PET-OMat-S (machine-learned potential) run on Hg₃Mg₃ZnSe₇ [R3, No. 146] finished: average volume per atom = 28.0 A^3/atom
MS2 run on SrCoO6Cl [P312] finished: average volume per atom = 11.7 A^3/atom
SG4 run on RbLi₂YCl₆ [R-3, No. 148], P = 6 GPa finished: average volume per atom = 22.9 A^3/atom
PET-MAD-S 1.6+D3(BJ) (machine-learned potential) run on ordered HfS₁.₅Se₀.₅ [Pm, No. 6] finished: average volume per atom = 23.1 A^3/atom
PBEsol run on Pd₂Cu₃ [C2/m, No. 12] finished: average volume per atom = 12.7 A^3/atom
vdW-DF2 run on YInSc₂Te₂ [P4mm, No. 99] finished: average volume per atom = 29.4 A^3/atom
vdW-DF3-opt1 run on InGaSe2 [P3m1], at 1.5 GPa finished: average volume per atom = 25.3 A^3/atom
r²SCAN run on WAs2 [C2/m], +0.5% biaxial strain in the (001) plane finished: average volume per atom = 17.1 A^3/atom
PBEsol run on GaAlNAs [P2221], -2% biaxial strain in the (010) plane finished: average volume per atom = 15.7 A^3/atom
r²SCAN run on AgHg₂AlS₄ [I-42m, No. 121] finished: average volume per atom = 23.5 A^3/atom
PBEsol run on ordered HgGe₀.₅Si₀.₅Sb₂ [I-4, No. 82] finished: average volume per atom = 30.4 A^3/atom
optB88-vdW run on Cu₂HgSnSe₂Te₂ [Fmm2, No. 42], under uniaxial strain of +0.5% in the [010] direction finished: average volume per atom = 29.2 A^3/atom